First-principles data

SiC (F-43m), one-dimensional strain normal to (100), laterally clamped by DFT (r2SCAN) → lowest vibrational frequency of a small supercell strained 21% in tension (rigid translations removed, imaginary shown as negative) 7.43 THz, lowest vibrational frequency of a small supercell strained 30% in tension (rigid translations removed, imaginary shown as negative) 5.34 THz
CdTe (F-43m), one-dimensional strain normal to (111), laterally clamped by DFT (r2SCAN) → lowest vibrational frequency of a small supercell strained 12% in tension (rigid translations removed, imaginary shown as negative) 0.98 THz